{"compound": "SiO2(101) (α-cristobalite, 4.9 single silanols/nm²)", "system": "band of the symmetric C-H stretch of CH2 bonded to two C (mixed with the C-H stretch of CH2 bonded to two C; the lower in wavenumber of 2 such; one mode per cell) at the reacting site after the step O-H* + Ir(EtCp)(cod) → O-Ir(cod)* + EtCpH (cod = 1,5-cyclooctadiene), 1.6 nm² cell", "method": "DFT (PBEsol)", "remark": "not checked against measurements; another conformer than in r2SCAN+rVV10; the product may have lower forms", "IR band intensity per simulation cell (electric field along the surface normal) [km/mol]": 15}
{"compound": "aminated m-HfO2(001) carrying 3.8 μ2-NH2 and 3.8 μ2-OH per nm²", "system": "band of the symmetric Hf-N stretch of NH bonded to two Hf and Mo (mixed with the antisymmetric Hf-O stretch of O bonded to two Hf and Mo; one mode per cell) at the reacting site after the step N-H* + MoO2Cl2 → N-MoO2Cl* + HCl, 1.1 nm² cell", "method": "r2SCAN+rVV10", "remark": "the product may have lower forms; less sure, as it couples to atoms that were held", "relative contribution of the named vibration to the band [%]": 33}